{"formula": "the aqueous cleavage of the Si-Cl bond of Si(SiH3)3-Cl (a cluster model of silicon after a halogen's etch) by H3PO4", "case": "3 further explicit waters, etchant at 1 mol/L, associative path", "xc": "PBE0-D3(BJ)/SMD//B3LYP-D4", "remark": "this method missed its lab check; rough, as its top isn't a saddle", "ΔG‡(25 °C, largest rise from reactants or any earlier minimum) [kJ/mol]": 49.1, "decadic logarithm of the Eyring–Polanyi rate per bond in s⁻¹ at 25 °C with etchant at 1 mol dm⁻³": 4.2}
{"formula": "HF2⁻(aq) cleaving the Ge-Ge bond of GeH-Ge at a corner of a ten-atom germanium cluster capped with H modelling a (111) surface", "case": "explicit solvation by 3 extra waters, 1 molar etchant, direct channel, not via an adduct", "xc": "r2SCAN-D4/SMD//B3LYP-D4", "remark": "this method missed its lab check; rough, as its top isn't a saddle; ωB97M-V's barriers for Ge and SiGe are far above those from measured etch rates", "ΔG‡(25 °C, largest rise from reactants or any earlier minimum) [kJ/mol]": 150.2, "decadic logarithm of the Eyring–Polanyi rate per bond in s⁻¹ at 25 °C with etchant at 1 mol dm⁻³": -13.5}
{"formula": "the aqueous cleavage of the B-O bond of [BF3-OSiH3]⁻ (a cluster model of borosilicate glass) by acid hydrolysis with H3O⁺", "case": "3 further explicit waters, etchant at 1 mol/L, direct path with no adduct", "xc": "LC-ωPBE-D3(BJ)/SMD//B3LYP-D4", "remark": "this method missed its lab check", "ΔG‡(25 °C, largest rise from reactants or any earlier minimum) [kJ/mol]": 117.5, "decadic logarithm of the Eyring–Polanyi rate per bond in s⁻¹ at 25 °C with etchant at 1 mol dm⁻³": -7.8}
{"formula": "wet-etch step in which aqueous HF2⁻ breaks the Sn-O bond of the SnO2 cluster model Sn(OH)3-OSn(OH)3", "case": "no added explicit water, 1 mol L⁻¹ etchant, pathway initiated by coordination of the incoming group at the metal", "xc": "ωB97M-V/SMD//B3LYP-D4", "remark": "this method missed its lab check; the metal has fewer neighbors than in many solids, so may react far more easily than its film; the metal may hold too few waters; with so few waters the barrier may be far off; ωB97M-V's barriers on metals are below measured ones; forms with a further bridge, which can be much lower, were left out", "ΔG‡(25 °C, largest rise from reactants or any earlier minimum) [kJ/mol]": 52.7, "decadic logarithm of the Eyring–Polanyi rate per bond in s⁻¹ at 25 °C with etchant at 1 mol dm⁻³": 3.6}